[r²SCAN+rVV10] tetragonal In(101)/rhombohedral Sr3V2O8(0001): d_min (film–substrate) = 2.46 Å, interface dipole potential = 2.12 eV
[r²SCAN+rVV10] tetragonal InBi(102)/orthorhombic Ir3Si4(100): work of separation = 1.74 J/m², d_min (film–substrate) = 2.74 Å, junction contact potential = -0.55 eV
[r²SCAN+rVV10] cubic PaAs(100)/tetragonal InGaP2(001) [zincblende (100)]: d_min (film–substrate) = 2.81 Å, interface dipole potential = -0.96 eV
[r²SCAN+rVV10] Sb(0001)–K-terminated cubic perovskite-structured KMgF3(001) interface (remark: this method failed a lab check: a work of adhesion's change between two substrates): work of separation = 0.16 J/m², interfacial work of adhesion (bounded above by 2γ of the metal) = 0.16 J/m², contact angle = 118 °
[r²SCAN+rVV10 with HSE06 band edges] P4/nmm SrHCl(001) on Pm-3m RbHgF3(100): valence band lineup (SrHCl measured from RbHgF3) = 1.26 eV, conduction band lineup (SrHCl measured from RbHgF3) = 4.08 eV
[DFT (r2SCAN)] ScRh3 on GaN(0001): specific interface energy γi = 1.07 J/m²
[r²SCAN+rVV10] cubic Co2FeSi(111)/hexagonal MoTe2(0001): d_min (film–substrate) = 2.33 Å, interface dipole potential = 0.00 eV
[r²SCAN+rVV10 with HSE06 band edges] TaC(100) contact to 1L-Bi2Se3 (remark: the sheet didn't stay whole; this method failed a lab check: a barrier's change between two contacts, against spectra): p-type Schottky barrier = 1.853 eV